Q: What does HSE06 give for Al_C-v_C in cubic diamond (C) (charge -2, spin 1/2, about C2h symmetry, nucleus: C with 3 C at 1.50 to 1.52 Å and 1 Al at 2.02 Å, with the most spin, mean of 4 alike)?
A: The ¹³C Fermi contact term a is 80.2 MHz, the b(¹³C) (where A∥ = a + 2b) is 21.0 MHz, the net spin within the atom's Voronoi cell is 0.183 electrons, the PAW-sphere s spin population of the atom is 0.014 electrons and the integrated p spin density inside the atomic PAW sphere is 0.115 electrons.

Q: What does r2SCAN on HSE06 geometries give for the Sc_Si defect in β-SiC (3C polytype, charge 0, spin 1/2, about C3v symmetry, nucleus: C with 4 Si at 1.88 to 1.89 Å, 2.82 Å from the atom with the most spin, mean of 3 alike) (remark: in a test radical the isotropic part was over 25% off the all-electron value)?
A: The ¹³C Fermi contact term a is 14.7 MHz and the b(¹³C) (where A∥ = a + 2b) is 6.81 MHz.